First-principles data

Within PBE, TiCoAl2 in R-3m is found to have an unscreened plasma frequency along c of 4.127 eV, a directionally averaged resistivity–mean free path product of 8.626 10⁻¹⁶ Ω m², a ρ0λ within the basal plane of 8.807 10⁻¹⁶ Ω m² and a ρ0λ along c of 8.286 10⁻¹⁶ Ω m².

TiRuPtAl in P4mm was studied in PBEsol (remark: doubtful), where its unscreened plasma frequency along c equals 1.278 eV and its ρ0λ along c equals 88.94 10⁻¹⁶ Ω m².

CuCoAl2 in P4/mmm was studied in PBE, where its unscreened plasma frequency along c equals 5.779 eV, its directionally averaged resistivity–mean free path product equals 11.07 10⁻¹⁶ Ω m², its ρ0λ within the basal plane equals 11.09 10⁻¹⁶ Ω m², its ρ0λ along c equals 11.05 10⁻¹⁶ Ω m², its polycrystalline Poisson's ratio ν (Hill average) equals 0.290 and its isotropic aggregate VP equals 6.315 km s⁻¹.

Within PBE+D3(BJ), 1T-VS2 in P-3m1 (on the lattice of VSe2) (remark: doubtful) is found to have an unscreened plasma frequency along c of 0.911 eV and a ρ0λ along c of 166.1 10⁻¹⁶ Ω m².